DFT results

## VCoNi$_{2}$ (Ama2)
DFT-r2SCAN results
magnetic moment per atom: 0.00 μB/atom

## Ti$_{2}$SnH$_{3}$ (I4/mmm)
DFT-r2SCAN results
magnetic moment per atom: 0.00 μB/atom

## tetragonal Mo$_{2}$N
DFT-r2SCAN results
magnetic moment per atom: 0.00 μB/atom

## ThNI (R$\bar{3}$m)
r2SCAN+D4 results
magnetic moment per atom: 0.00 μB/atom

## Zr5Te4 (I4/m)
DFT-r2SCAN results
magnetic moment per atom: 0.00 μB/atom

## Pb3Mg4TiO12 (R3)
DFT-r2SCAN results
magnetic moment per atom: 0.00 μB/atom

## Y$_{3}$PbB (Pm$\bar{3}$m)
DFT-r2SCAN results
magnetic moment per atom: 0.00 μB/atom

## Na$_{3}$LiSc$_{2}$O$_{4}$F$_{2}$ (P3m1)
BEEF-vdW results
magnetic moment per atom: 0.00 μB/atom

## CuThNTe (P4/nmm)
r2SCAN+rVV10 results
magnetic moment per atom: 0.00 μB/atom

## Pr$_{2}$Sm$_{2}$O$_{4}$Se$_{3}$ (Amm2)
DFT-HSE06 results
remark: 4f moments left out
magnetic moment per atom: 0.00 μB/atom

## ScGa3P4 (I-42m)
r2SCAN+rVV10 results
magnetic moment per atom: 0.00 μB/atom

## LiScTe$_{2}$ (P$\bar{3}$m1)
r2SCAN+rVV10 results
magnetic moment per atom: 0.00 μB/atom